| formula | system | theory | remark | Sb 3d5/2 CLS in the initial-state approximation, relative to Sb bonded to 3 I in an isolated SbI3 molecule [eV] |
|---|---|---|---|---|
| OH-terminated α-cristobalite SiO2(101) bearing 4.9 single Si–OH groups per square nanometer | Sb atom (in I2Sb; bonded to 2 I, and to O of the surface) of the adsorbed product of the step O-H* + SbI3 → O-SbI2* + HI, adsorption density 0.61 nm⁻² | r²SCAN ΔSCF on r²SCAN+rVV10 geometries | not checked against measurements; the product may have lower forms | -0.03 |